With r2SCAN, we obtain for MnRh2Zr in Fm-3m a reflectance dip wavelength of 740 nm and a minimum reflectance of the dip of 52 %.
Calculations on Nb2Ni2Rh in P4/mbm with r2SCAN yield a reflectance dip wavelength of 670 nm and a minimum reflectance of the dip of 51 %.
With r2SCAN, we obtain for Au2Pd2Sn4Sr3 in Immm a reflectance dip wavelength of 390 nm and a minimum reflectance of the dip of 31 %.
With r2SCAN, we obtain for Cu3Ir3S8 in R-3m a reflectance dip wavelength of 700 nm and a minimum reflectance of the dip of 28 %.
With r2SCAN, we obtain for Ge2PdPtSr in I-4m2 a reflectance dip wavelength of 490 nm and a minimum reflectance of the dip of 33 %.
With r2SCAN, we obtain for Ti5TaCo4 in P4/mmm a reflectance dip wavelength of 660 nm and a minimum reflectance of the dip of 49 %.
With r2SCAN, we obtain for Mg3Ni2Ga in Fd-3m a reflectance dip wavelength of 440 nm and a minimum reflectance of the dip of 55 %.
With r2SCAN+rVV10, we obtain for ScSnTe in P4/nmm a reflectance dip wavelength of 630 nm and a minimum reflectance of the dip of 43 %.
Calculations on Au3La2Sr in P4/mmm with r2SCAN yield a reflectance dip wavelength of 410 nm and a minimum reflectance of the dip of 21 %.
With r2SCAN, we obtain for La2PdPt4Sn3 in P-4m2 a reflectance dip wavelength of 400 nm and a minimum reflectance of the dip of 35 %.
With r2SCAN+rVV10, we obtain for BaGaRh in P4/nmm a reflectance dip wavelength of 580 nm and a minimum reflectance of the dip of 45 %.
Calculations on B6Eu in Pm-3m with r2SCAN yield a reflectance dip wavelength of 740 nm and a minimum reflectance of the dip of 19 %.
Calculations on Y2MgPt4Ge3 in P-4m2 with r2SCAN yield a reflectance dip wavelength of 450 nm and a minimum reflectance of the dip of 37 %.
With r2SCAN, we obtain for ScY3 in P63/mmc a reflectance dip wavelength of 740 nm and a minimum reflectance of the dip of 49 %.
With r2SCAN, we obtain for Al2Pt5Y in I4/mmm a reflectance dip wavelength of 630 nm and a minimum reflectance of the dip of 50 %.
Calculations on AgLiMg2 in Fm-3m with r2SCAN yield a reflectance dip wavelength of 550 nm and a minimum reflectance of the dip of 14 %.